crystal & case & method & remark & conduction band minimum below the vacuum level [eV] \\
\hline
gold monobromide & isolated sheet & PBEsol & - & 3.24 \\
Al2BN3 & isolated sheet & r2SCAN & - & 1.76 \\
tungsten dioxide & isolated sheet & r2SCAN+SOC & - & 5.06 \\
ordered WSe1.5Te0.5 & isolated sheet & LDA+SOC & doubtful & 4.13 \\
ordered Sn0.5Ge0.5Se & isolated sheet, isotropic in-plane strain of +2% & PBEsol+SOC & doubtful & 3.77 \\
ordered Sn0.5Si0.5SSe & isolated sheet, isotropic in-plane strain of +1.2% & PBEsol & doubtful & 5.66 \\
platinum diselenide & isolated sheet, using the HfSe2 cell parameters & PBEsol & - & 4.35 \\
Sn6MgZnO8 & sheet, +4% biaxial strain in its plane & r2SCAN & doubtful & 2.16 \\
MoSSe & isolated sheet & r2SCAN+rVV10 & doubtful & 4.56 \\
Sb2STe2 & isolated sheet & PBEsol & doubtful & 4.90 \\
PbFI & isolated sheet & HSE06 & - & 3.99 \\
Bi2InSbSe6 & isolated sheet & PBEsol & doubtful & 4.77 \\